* CuHf₄P (P4/mcc), Cu-site Ni (Ni_Cu), on 1 of 4 sublattice sites: HSE06 electronic density of states near the Fermi level (within about 0.4 eV) 0.648 states/eV per atom
* Ag₂Au₂La (100) surface (I4/mmm), 10.0 Å thick: HSE06 work function 3.5 eV
* In₅P₂As₃ (C2): r2SCAN reciprocal of the direction-averaged inverse hole effective mass 0.083 m_e
* Ti₃NbHfC₅ (R3m), neutral Ti antisite on the Nb site (Ti_Nb), supercell of 40 atoms: r2SCAN+rVV10 electronic density of states near the Fermi level (within about 0.4 eV) 0.187 states/eV per atom
* GaNiV₄ (100) surface (Cmmm), 3.9 Å thick: SevenNet-0 (machine-learned potential) E_surf 2.6 J/m^2
* Co₂Ru₃Mo₂ (P3m1): HSE06 electronic density of states near the Fermi level (within about 0.4 eV) 0.606 states/eV per atom, spin polarization ratio near the Fermi energy -7.52 %, largest atomic spin magnetic moment 2.255 Bohr magnetons
* PbCO₂Cl (C2/m), Cl-site Te (Te_Cl), on 1 of 8 sublattice sites: HSE06 unit-cell edge length a 6.132 angstrom, length of lattice vector b 6.080 angstrom, unit cell dimension c 9.759 angstrom, mean dopant–neighbour distance over the 15 closest atoms 3.595 angstrom, per-atom volume change ΔV/V0 4.580 %
* MgTl2SnTe4 (I-42m), Pb substituting for Sn, 1 in 4: WC computed energy of the lowest unoccupied state relative to the highest occupied state 0.152 eV
* Ni₂CaP₂O₈ (R3̄), neutral O-site vacancy (V_O) (3-fold site), 52-atom supercell, elemental reference states: r2SCAN+rVV10 (remark: doubtful: it includes the strain energy of another functional's geometry) ΔEf 4.6 eV
* RhIr (110) surface (Pmmn), 11.0 Å thick: LDA electronic density of states near the Fermi level (within about 0.2 eV) 1.217 states/eV per atom
* AgCo₂Sb₄ (C2/m): r2SCAN computed electronic band gap 0.0 eV
* Al₅N₂AsSb₂ (Imm2): MN12-SX computed electronic band gap 0.0 eV
* Co₅Fe₉Mn₂ (P4/mmm), neutral Mn-site vacancy (V_Mn) (site 2 of 2), supercell of 32 atoms: r2SCAN electronic density of states near the Fermi level (within about 0.4 eV) 0.493 states/eV per atom, spin polarization ratio near the Fermi energy -41.83 %, net spin magnetic moment per cell 77.56 Bohr magnetons, largest atomic spin magnetic moment 3.319 Bohr magnetons
* CuLaO₃ (R3̄c), Cu-site As (As_Cu), on 1 of 8 sublattice sites: PBEsol (remark: doubtful) substitution energy E_sub -3.1 eV
* Rh6Al2B (Fm-3m), In substituting for Al, 1 in 8: r2SCAN substitution energy E_sub 0.9 eV
* SnTe₅ (P2/m): optPBE-vdW electronic density of states near the Fermi level (within about 0.2 eV) 0.456 states/eV per atom
* PdPtMg₂ (Cmmm), neutral Mg-site vacancy (V_Mg), supercell of 32 atoms: WC electronic density of states near the Fermi level (within about 0.4 eV) 0.238 states/eV per atom
* Bi₂Sb₂S₃Te₃, neutral Bi-site vacancy (V_Bi) in a sheet, 20-atom supercell, elemental reference states: PBEsol (remark: doubtful) ΔEf 2.5 eV
* tetragonal PtS, Pt-site Ag (Ag_Pt), on 1 of 16 sublattice sites: r2SCAN (remark: doubtful: the moment doesn't fit the electron count, so bands are partly filled on this k-mesh) net spin magnetic moment per cell 0.777 Bohr magnetons, largest atomic spin magnetic moment 0.165 Bohr magnetons
* IrSr₂BaO₆ (C2/m): MS0 (remark: doubtful: it includes the strain energy of another functional's geometry) mixing energy relative to Ba₃IrO₆ and Sr₃IrO₆ in the C2/m structure 89.74 meV per atom
* VBaF₆ (112̄0) surface (R3̄), 3.7 Å thick: WC magnetic moment 0.1 μB per atom
* ZnScMg₂ (100) surface (I4/mmm), 9.0 Å thick: r2SCAN+D3(BJ) electronic density of states near the Fermi level (within about 0.2 eV) 0.595 states/eV per atom
* Cu₂Co₅ (C2/m): PET-OMat-S (machine-learned potential) ΔEf 0.1 eV per atom
* Fe4Pd4Ni (I4/mmm), (001) surface, 5.4 Å film: PBEsol magnetic moment 1.6 μB per atom